First-principles data

PBEsol gives the band of the bend of OH bonded to Si (mixed with the motion of the slab's own bonds; Si-O stretch of OH bonded to Si; the lower in wavenumber of 2 such; 2 modes per cell) at the reacting site after the step O-H* + HfCl4 → O-HfCl3* + HCl on (101)-oriented alpha-cristobalite SiO2 with 4.9 Q3 Si-OH surface sites per nm² (1.6 nm² surface cell) (remark: such values missed their lab check in r2SCAN+rVV10; the product may have lower forms; less sure, as it couples to atoms that were held) an intensity-weighted band centre (harmonic) of 847 cm⁻¹.